First-principles data

rev-vdW-DF2//r2SCAN+rVV10 gives the reaction HfI4 → HfI3* + I* at a full inhibitor layer of 3-hexyne (bound by hexyne → C6H9* + ½ H2; 2.7 per nm²), less one molecule per cell, on clean Cu(111) surface (simulation cell cross-section 1.48 nm²) (remark: not checked against measurements; the inhibitors move aside, over an unknown barrier) a transition-state energy (relative to the separated reactants) of -2.11 eV, an activation barrier (from the adsorbed state) of 0.07 eV, a shift of the transition-state energy by the inhibitor (inhibited less uninhibited surface, each at its best site) of -0.14 eV and a reaction energy (from the separated reactants to the adsorbed products) of -2.43 eV.